Simulation summary

Formula & Symmetry & Case & Functional & Energy of the spin-disordered state relative to the magnetically ordered state [meV per spin] & Retention of local moment size upon spin disordering [%] & Change in pressure from ordered to disordered local moments [GPa] \\
\hline
manganese dihydride & I4/mmm, no. 139 & transition: Curie & DFT-PBE & 163 & 92 & -1.3 \\